According to r2SCAN, ZnRuFeNb (I-4m2) has a CIE L* of 78, a CIELAB red-green coordinate a* of 3, a colour coordinate b* of -2 and a CIELAB chroma C* of 4.
According to r2SCAN, Mg2LaBa (Pmm2) has a CIE L* of 80, a CIELAB red-green coordinate a* of 1, a colour coordinate b* of 7 and a CIELAB chroma C* of 7.
According to r2SCAN, Pd12Y4Si (Im-3m) has a CIE L* of 78, a CIELAB red-green coordinate a* of -1, a colour coordinate b* of -2 and a CIELAB chroma C* of 2.
According to r2SCAN, PdVZr2N (P4/mmm) has a CIE L* of 77, a CIELAB red-green coordinate a* of -2, a colour coordinate b* of 2 and a CIELAB chroma C* of 3.
According to r2SCAN, Ag4Mg8Sr (I4/mmm) has a CIE L* of 90, a CIELAB red-green coordinate a* of 1, a colour coordinate b* of 6 and a CIELAB chroma C* of 6.
At the r2SCAN level, Au2PdMg6 (P-3m1) shows a CIE L* of 90, a CIELAB red-green coordinate a* of -2, a colour coordinate b* of 1 and a CIELAB chroma C* of 2.
At the r2SCAN level, SnPtHo (P-62m) shows a CIE L* of 76, a CIELAB red-green coordinate a* of 1, a colour coordinate b* of 7 and a CIELAB chroma C* of 7.
According to r2SCAN, Zn6RhMg12 (R-3) has a CIE L* of 91, a CIELAB red-green coordinate a* of 0.00, a colour coordinate b* of 0.00 and a CIELAB chroma C* of 0.00.
According to r2SCAN, ordered LaAgSn0.5Si0.5 (P3m1) has a CIE L* of 76, a CIELAB red-green coordinate a* of 3, a colour coordinate b* of 2 and a CIELAB chroma C* of 4.
At the r2SCAN level, RhRuScSi (F-43m) shows a CIE L* of 75, a CIELAB red-green coordinate a* of 0.00, a colour coordinate b* of 11 and a CIELAB chroma C* of 11.
At the r2SCAN level, Al9Cu2La (I4_1/amd) shows a CIE L* of 90, a CIELAB red-green coordinate a* of 1, a colour coordinate b* of 5 and a CIELAB chroma C* of 5.
At the r2SCAN level, ZnMg2Si (Amm2) shows a CIE L* of 78, a CIELAB red-green coordinate a* of -1, a colour coordinate b* of -2 and a CIELAB chroma C* of 3.
According to r2SCAN, Cu3Y2Si (Fmmm) has a CIE L* of 84, a CIELAB red-green coordinate a* of -4, a colour coordinate b* of 24 and a CIELAB chroma C* of 24.
At the r2SCAN level, Th3CmO8 (R-3m) shows a CIE L* of 44, a CIELAB red-green coordinate a* of 0.00, a colour coordinate b* of 0.00 and a CIELAB chroma C* of 1.
According to r2SCAN, La2Ni3CuSn4 (P-4m2) has a CIE L* of 72, a CIELAB red-green coordinate a* of -1, a colour coordinate b* of 4 and a CIELAB chroma C* of 4.
At the r2SCAN level, Pt2NdSi2 (P4/nmm) shows a CIE L* of 71, a CIELAB red-green coordinate a* of 0.00, a colour coordinate b* of 8 and a CIELAB chroma C* of 8.